Computed values

formula  method  remark  ΔE_hop, easy direction [eV]
single Cu adatom on the W(110) surface alloy with 25 at.% Ir in the outermost layer  DFT-PBEsol  not checked against measurements; the added element's arrangement is assumed  0.408
Na adatom on Cu(100)  DFT-PBEsol  the same calculation in r2SCAN+rVV10 missed its lab check on barriers  0.083